First-principles data

tetragonal Ti₅CN₄ (I4/m) was studied in r2SCAN, harmonic, where its lowest zone-center optical phonon frequency from r2SCAN (imaginary modes shown as negative) equals 218 cm^-1, its r2SCAN frequency of the highest-lying Γ phonon before the LO-TO correction equals 655 cm^-1, its r2SCAN minimum phonon frequency ω_min over cell-doubling modes (< 0 if imaginary) equals 166 cm^-1, its r²SCAN minimum phonon frequency (negative if imaginary, otherwise set to 0) equals 0 cm^-1, its maximum phonon energy ħω_max (r²SCAN) equals 676 cm^-1 and its r2SCAN phonon frequency averaged over all modes equals 406 cm^-1. orthorhombic NiTi₂B₃ (Cmcm) (compare: mixture) was studied in GGA-PBEsol, where its PBEsol equilibrium volume equals 9.30 Å^3/atom and its E_form at the PBEsol level equals -0.938 eV per atom. trigonal Ge₂S₃F₂ (P3̄c1) was studied in r2SCAN+rVV10, where its ΔEf equals -1.09 eV per atom. Within r²SCAN, TiFeBe4 (P-6m2) is found to have a ρ_calc of 3.76 g cm⁻³, an energy above the convex hull of competing phases of 155 meV/atom, an E_coh of 4.24 eV per atom and a N(EF) of 0.12 per eV per atom. tetragonal Fe3B (I-4) was studied in r²SCAN, where its volume per atom equals 9.9 Å^3/atom. Within r²SCAN, tetragonal GaNiMn₂ (P4/nmm) is found to have a largest local moment of 3.63 μ_B, a net magnetization of 0.00 T and an unsigned degree of spin polarisation at EF of 0.00 %. Within r2SCAN+rVV10, monoclinic Al₂Co₂S₅ (P2/c) is found to have a ΔEf of -0.81 eV per atom. Within classical Monte Carlo in a field (on HSE06's couplings and r2SCAN+U's moments), orthorhombic Mn₂Gd₂O₇ (Imma) is found to have a peak magnitude of ΔSM per unit volume for μ₀ΔH = 5 T of 113 mJ/(cm³ K) and a peak magnitude of ΔSM for μ₀ΔH = 5 T of 15.8 J/(kg K).